Calculated properties

Co3Fe9O16 in #3 | r2SCAN+U | magnetization M: 0.46 μB/atom
AgF6Rb2Rh in #225 | DFT-r2SCAN | magnetization M: 0.00 μB/atom
BiGeO6Ta in #113 | r2SCAN+rVV10 | magnetization M: 0.00 μB/atom
Rb2ThBr6 in P-3m1 | r2SCAN+rVV10 | magnetization M: 0.00 μB/atom
Co2Cs2MgSe4 in #134 | r2SCAN+rVV10 | magnetization M: 0.00 μB/atom
Tl3VF6 in R-3m | r2SCAN+U (remark: the magnetic order is undecided) | magnetization M: 0.20 μB/atom
CdCsNaO2 in #14 | DFT-r2SCAN | magnetization M: 0.00 μB/atom
Cs2P3 in #69 | r2SCAN+rVV10 | magnetization M: 0.00 μB/atom